Calculated properties

r2SCAN gives rock-salt neptunium bismuthide a calculated density of 10.82 g/cm^3, a formation energy with respect to competing phases of -64 meV per atom, a cohesive energy E_c of 4.02 eV/atom and a density of states at the Fermi energy of 0.15 per eV per atom. r2SCAN predicts that ScCu2GeSi in #123 has a calculated density of 6.02 g/cm^3, a formation energy with respect to competing phases of 28 meV per atom, a cohesive energy E_c of 4.54 eV/atom and a density of states at the Fermi energy of 0.21 per eV per atom. PBEsol gives KBaSc(BO3)2 in #160 a calculated density of 4.11 g/cm^3. r2SCAN predicts that DySiTe3 in P-31m has a calculated density of 5.68 g/cm^3 and a formation energy with respect to competing phases of 111 meV per atom. r²SCAN+rVV10 gives Ta2HgC in #194 a calculated density of 15.65 g/cm^3, a formation energy with respect to competing phases of 108 meV per atom, a cohesive energy E_c of 6.71 eV/atom and a density of states at the Fermi energy of 0.30 per eV per atom. r²SCAN+rVV10 gives LaMg3P3 in #62 a calculated density of 3.27 g/cm^3, a formation energy with respect to competing phases of 41 meV per atom and a cohesive energy E_c of 3.96 eV/atom. r2SCAN predicts that Ag3RhCl6 in #163 has a calculated density of 4.74 g/cm^3, a formation energy with respect to competing phases of 4 meV per atom and a cohesive energy E_c of 2.92 eV/atom. PBE predicts that WC-type molybdenum phosphide has a calculated density of 7.25 g/cm^3, a formation energy with respect to competing phases of -116 meV per atom, a cohesive energy E_c of 5.58 eV/atom and a density of states at the Fermi energy of 0.40 per eV per atom. Experimentally, it has a density of 7.34 g/cm³ (hexagonal, 298 K).